First-principles data

LAK on r²SCAN geometries gives an In atom (bonded to 5 O; 2.58 Å from the defect) at interstitial H (charge -1; as a hydroxyl; nearest metals Ga at 2.5 Å, In at 2.6 Å, In at 2.8 Å, In at 2.8 Å and In at 3.1 Å) in amorphous InGaZnO4 of low density (5.24 g/cm³) (remark: such values missed their lab check, which had only other elements; a learned potential made the glass; metals trap two of the electrons, and in HSE06 such forms are almost never as stable as charge +1) a ¹¹⁵In nuclear quadrupole coupling constant (C_Q) of 126 MHz.